First-principles data

Ta4FeP (space group P4/mcc) | PBEsol+SOC | density of states N(E) averaged over approximately E_F ± 0.4 eV 0.829 states/eV per atom
LiCoIrSi (space group R-3m), 2 + 2 superlattice | DFT-r2SCAN | density of states N(E) averaged over approximately E_F ± 0.4 eV 0.399 states/eV per atom | arithmetic mean of the Voigt and Reuss shear moduli 128.9 GPa | Young's modulus (Voigt–Reuss–Hill average) 322.9 GPa | Poisson's ratio (Hill) 0.252 | longitudinal wave speed c_L in a polycrystal 6.015 km/s | polycrystalline transverse sound velocity 3.463 km/s
NbS (space group P-6m2) | DFT-HSE06 | density of states N(E) averaged over approximately E_F ± 0.4 eV 0.489 states/eV per atom
Pt5Sn (space group Cmmm) | optB86b-vdW | density of states N(E) averaged over approximately E_F ± 0.4 eV 0.808 states/eV per atom
pyrite-type IrO2 | revTPSS | density of states N(E) averaged over approximately E_F ± 0.4 eV 0.622 states/eV per atom
LuScNAs (space group P2/m), 1 + 1 superlattice | vdW-DF-cx | density of states N(E) averaged over approximately E_F ± 0.4 eV 0.228 states/eV per atom
Ba4Mg3Cd (space group Im-3m) | DFT-r2SCAN | density of states N(E) averaged over approximately E_F ± 0.4 eV 0.911 states/eV per atom
HfGaSn2 (space group I4/mmm) | DFT-PBEsol | density of states N(E) averaged over approximately E_F ± 0.4 eV 0.578 states/eV per atom